Within r²SCAN, ZrTi3Zn8 (P3m1) is found to have a magnetisation of 0.34 T and a spin polarisation at Fermi level of -5 %. Within r²SCAN, Pd5Cu (C2/m) is found to have an energy of formation of -0.03 eV/atom.